DFT-r2SCAN gives orthorhombic Rh3ScGe2 [Imma, orthorhombic] a ΔE_f of -0.75 eV atom⁻¹. r²SCAN+rVV10 gives Rb4CdW2O6F6 [R-3m] a shear elastic modulus of 13 GPa and a modulus of elasticity of 34 GPa. DFT-PBEsol gives cubic NbBaF7 [Pa-3, cubic] a net magnetic moment μ of 0.00 μ_B/atom. DFT-r2SCAN gives rhombohedral Ti3Sc3RbN7 [R3m, rhombohedral] a shear elastic modulus of 121 GPa and a modulus of elasticity of 301 GPa. r²SCAN+rVV10 predicts that orthorhombic Y3Ge5Br [Cmcm, orthorhombic] has an average volume per atom of 21.8 Å^3/atom. DFT-r2SCAN predicts that the neutral Pt vacancy in half-Heusler PtScSb has a total magnetic moment change ΔM upon vacancy formation of 0.00 μB. DFT-r2SCAN predicts that rhombohedral IrOs [R-3m, rhombohedral] has a ΔE_f of 0.05 eV atom⁻¹. DFT-r2SCAN gives orthorhombic Ni4SmLa3 [Pmm2, orthorhombic] a bulk modulus K of 58 GPa.